DFT results

| formula | symmetry | system | functional | remark | result |
|---|---|---|---|---|---|
| AgS2Sc | P3m1, #156 | - | r²SCAN | - | polycrystalline shear modulus in the Voigt-Reuss-Hill approximation 20.63 GPa; modulus of elasticity (Hill average) 56.63 GPa; single-crystal elastic constant C11 114.3 GPa; single-crystal elastic constant C12 47.36 GPa; single-crystal elastic constant C13 55.55 GPa; single-crystal elastic constant C33 124.1 GPa |
| ordered Zr0.5Ti0.5NiGe2 | P4mm, #99 | - | r²SCAN | - | DOS near EF (about ±0.4 eV) 0.655 states/eV per atom |
| CuGaY2 | - | slab cut parallel to the (110) plane, roughly 7 Å in thickness, outermost Ga sites occupied by Al | GGA-PBEsol | - | average nearest-neighbor distance ⟨dNN⟩ 2.932 Å; vertical height h between the lowest and highest atoms 5.306 Å; distance from a substituted site to the nearest host atom in the film 3.035 Å |
| Ca2IrLa | Pnma, #62 | - | r2SCAN+SOC | - | mean atomic volume 31 Å3/atom |
| CrKSeTe | R3m, #160 | (11-20) slab, 7.9 Å slab | PBEsol+DMFT | - | largest screened d-shell local moment in the paramagnetic phase 3.455 μB; maximum short-time (τ = 0) d-shell moment 3.655 μB |
| TeTi | Pnma, #62 | - | MGGAC | - | DOS near EF (about ±0.2 eV) 0.651 states/eV per atom |
| TaVSi | P4/nmm | (100) surface, 8.8 Å film | PET-OMat-S (machine-learned potential) | - | E_surf 2.7 J/m² |
| GeSi6 | I41/amd, #141 | Ga substituting for Si (site 1 of 3), Ga doping level: 1.67% | GGA-PBEsol | - | calculated maximum bandgap in the neighbourhood of the Fermi energy 0.311 eV; calculated ε(lowest unoccupied) − ε(highest occupied) 0.000 eV |
| CuFePt2 | Pmmm, #47 | Ru substituting for Fe, 1 of 8 replaced | GGA-PBEsol | - | substitution energy 1.3 eV |
| C8Hf3NbTa4 | P2/m, #10 | B substituting for C (next to 3 Hf, 1 Nb and 2 Ta), 1 of 16 replaced | PET-OMat-S (machine-learned potential) | - | substitution energy 0.5 eV |
| SSb2Te2 | - | neutral missing S atom (6-fold site) in a sheet, cell size N_atoms = 40 | HSE | doubtful: the cells may differ in a second way, such as a distortion that only some of them made, so their differences needn't come from the stated change | calculated maximum bandgap in the neighbourhood of the Fermi energy 1.331 eV; calculated ε(lowest unoccupied) − ε(highest occupied) 1.331 eV |
| AlMo | Fd-3m, #227 | (001) slab, 4.6 Å slab | GGA-PBEsol | - | E_surf 2.6 J/m² |